Computed values

With PBE+D3(BJ), we obtain for 3R-WS2 (space group R3m) a lowest optical phonon at the zone centre (negative if imaginary) of 295.9 cm⁻¹.
Calculations on cubic MgTaO$_3$ (space group Pm$\bar{3}$m) with MACE-MPA-0 (machine-learned potential) yield a lowest optical phonon at the zone centre (negative if imaginary) of -205.9 cm⁻¹.
With optB88-vdW, we obtain for NbS2 (space group P-3m1) a lowest optical phonon at the zone centre (negative if imaginary) of 203.2 cm⁻¹.
Calculations on hexagonal ordered Si$_{0.5}$Ge$_{0.5}$ (space group P$\bar{6}$m2) (-1.5% biaxial strain in the (10-10) plane) with PBE yield a lowest optical phonon at the zone centre (negative if imaginary) of 63.91 cm⁻¹.
With GFN1-xTB (tight binding), we obtain for monoclinic Ga$_7$P$_6$As (space group Cm) a lowest optical phonon at the zone centre (negative if imaginary) of 63.24 cm⁻¹.
Calculations on antifluorite Rb$_2$S with PBE yield a lowest optical phonon at the zone centre (negative if imaginary) of 79.23 cm⁻¹ and a mean electronic relative permittivity of 3.183.
With PBEsol, we obtain for trigonal MgCdZnTe$_3$ (space group P3m1) a lowest optical phonon at the zone centre (negative if imaginary) of 29.24 cm⁻¹.
With PBE, we obtain for cubic V$_6$PtSi (space group Pm$\bar{3}$) (-2.25% biaxial strain in the (001) plane, other dimensions held) a lowest optical phonon at the zone centre (negative if imaginary) of 88.68 cm⁻¹.
Calculations on vacancy-ordered double perovskite Cs$_2$TeCl$_6$ with r2SCAN yield a lowest optical phonon at the zone centre (negative if imaginary) of 46.45 cm⁻¹ and a mean electronic relative permittivity of 3.120.
With PBEsol, we obtain for LiBiV2O7 (space group C2) a lowest optical phonon at the zone centre (negative if imaginary) of 92.43 cm⁻¹.
With PBEsol, we obtain for defect chalcopyrite CdAl2Se4 (space group I-4) a lowest optical phonon at the zone centre (negative if imaginary) of 64.78 cm⁻¹, a mean electronic relative permittivity of 6.480, a long-wavelength refractive index (mean over directions) of 2.546 and a birefringence (extraordinary less ordinary index) of -0.022.
With MACE-MPA-0 (machine-learned potential), we obtain for Sn3Ge6Si (space group R3m) a lowest optical phonon at the zone centre (negative if imaginary) of 35.02 cm⁻¹.
With SevenNet-l3i5 (machine-learned potential), we obtain for hexagonal LiZnB$_2$ (space group P$\bar{6}$m2) a lowest optical phonon at the zone centre (negative if imaginary) of -166.7 cm⁻¹.
Calculations on monoclinic ZnGa$_6$SiN$_8$ (space group Pm) with GFN1-xTB (tight binding) yield a lowest optical phonon at the zone centre (negative if imaginary) of 63.05 cm⁻¹.
With PET-MAD-S 1.6 (machine-learned potential), we obtain for trigonal YAl$_4$BN$_6$ (space group P3m1) a lowest optical phonon at the zone centre (negative if imaginary) of -68.88 cm⁻¹.
With PET-OMat-S (machine-learned potential), we obtain for Ga4NPSb2 (space group R3m) a lowest optical phonon at the zone centre (negative if imaginary) of 43.56 cm⁻¹.
Calculations on Ga3Zn (space group Pm-3m) with PET-OMat-S (machine-learned potential) yield a lowest optical phonon at the zone centre (negative if imaginary) of 57.62 cm⁻¹.
With PBE, we obtain for tetragonal Na$_2$PbNP (space group P4/mmm) a lowest optical phonon at the zone centre (negative if imaginary) of -108.6 cm⁻¹.
With LDA, we obtain for B2 IrAl (-1% uniaxial strain along [111]) a lowest optical phonon at the zone centre (negative if imaginary) of 292.0 cm⁻¹.
Calculations on orthorhombic ordered Mg$_{0.5}$Zn$_{0.5}$ (space group Pmma) with PBE (remark: doubtful) yield a lowest optical phonon at the zone centre (negative if imaginary) of 71.15 cm⁻¹.
Calculations on cubic NiCu$_2$Al (space group F$\bar{4}$3m) (at 1.5 GPa) with rVV10 yield a lowest optical phonon at the zone centre (negative if imaginary) of 172.4 cm⁻¹.
Calculations on Li2SbNbS6 (space group R-3) with SevenNet-l3i5 (machine-learned potential) yield a lowest optical phonon at the zone centre (negative if imaginary) of -84.41 cm⁻¹.
With vdW-DF, we obtain for hexagonal WN (space group P6$_3$mc) a lowest optical phonon at the zone centre (negative if imaginary) of 85.07 cm⁻¹.
Calculations on HfZrGe2O8 (space group Pmmm) with MACE-MPA-0 (machine-learned potential) yield a lowest optical phonon at the zone centre (negative if imaginary) of 51.56 cm⁻¹.